First-principles data

When Ru4Co4NiRh3 [Fmm2, #42] is calculated with MACE-MPA-0 (machine-learned potential), the volume is 13.0 Å³/atom.
We ran r2SCAN meta-GGA on Rb2InGaAs2O [P1, #1] and found that its volume is 26.2 Å³/atom.
When Ga2Te3Se2 [C2/m, #12] is calculated with DFT-LDA, the volume is 26.7 Å³/atom.
We ran r2SCAN meta-GGA on SrBiCuS2Se [Cmcm] and found that its volume is 24.1 Å³/atom.